Calculated properties

* Ca2FeAlO5 (Pnma): r2SCAN magnon velocity (minimum) 1.7 km s⁻¹
* CaMg6VO8 (P4/mmm): r2SCAN magnon velocity (minimum) 0.70 km s⁻¹
* WFe3Al2 (P4/mmm): r2SCAN magnon velocity (minimum) 69 km s⁻¹